First-principles data

Within r²SCAN, neutral Cu at an interstitial site (Cu<sub>i</sub>) in MgMoO<sub>4</sub> (Cmcm) (36-atom simulation cell) is found to have a net μ<sub>spin</sub> per cell of 1 Bohr magnetons and a highest spin moment of any atom of 0.444 Bohr magnetons.

A neutral Cu interstitial in PbB2O3F2 (P31m) (24-atom cell) was studied in LDA (remark: doubtful), where its net μ<sub>spin</sub> per cell equals 0.218 Bohr magnetons and its highest spin moment of any atom equals 0.021 Bohr magnetons.

Ni replacing Bi (NiBi) (site 2 of 2) in GeBi<sub>4</sub>Te<sub>7</sub> (P-3m1) (1 of 12 replaced) was studied in rVV10 (remark: doubtful: the moment doesn't fit the electron count, so bands are partly filled on this k-mesh), where its net μ<sub>spin</sub> per cell equals 1.113 Bohr magnetons and its highest spin moment of any atom equals 0.563 Bohr magnetons.

Within GGA-PBEsol, a neutral In monovacancy (VIn) (site 2 of 3) in In<sub>2</sub>GaN<sub>3</sub> (P-4m2) (48-atom simulation cell) is found to have a net μ<sub>spin</sub> per cell of 2.933 Bohr magnetons and a highest spin moment of any atom of 0.583 Bohr magnetons.

Ge replacing In (GeIn) in InAlSe<sub>3</sub> (Cc) (1 of 6 replaced) was studied in r2SCAN+D3(BJ)-ATM, where its net μ<sub>spin</sub> per cell equals 0.917 Bohr magnetons and its highest spin moment of any atom equals 0.177 Bohr magnetons.

Mg substituting for V in NbVO5 (Pnma) (1 in 4) was studied in r²SCAN, where its net μ<sub>spin</sub> per cell equals 3 Bohr magnetons and its highest spin moment of any atom equals 0.941 Bohr magnetons.

Cd replacing Si (CdSi) in C40 CrSi<sub>2</sub> (P6<sub>2</sub>22) (16.7% Cd doping) was studied in v2-sregTM, where its net μ<sub>spin</sub> per cell equals 1.994 Bohr magnetons and its highest spin moment of any atom equals 1.190 Bohr magnetons.

Within TM, a neutral Ba vacancy (site 2 of 2) in KBa4Bi3O (I4/mcm) (36-atom cell) (remark: doubtful: the moment doesn't fit the electron count, so bands are partly filled on this k-mesh) is found to have a net μ<sub>spin</sub> per cell of 1.898 Bohr magnetons and a highest spin moment of any atom of 0.148 Bohr magnetons.